First-principles data

| Compound | Symmetry | Functional | Result |
|---|---|---|---|
| MgHgTe₂ | Pmc2₁ | r²SCAN+rVV10 | D_calc 5.85 g/cm3; energy relative to competing phases 18 meV/atom; E_coh 2.47 eV per atom |
| Ta₅Ni₁₃Pd₂ | Pmmn | r²SCAN | D_calc 12.53 g/cm3; energy relative to competing phases 29 meV/atom; E_coh 5.75 eV per atom; DOS at EF 0.56 per eV per atom |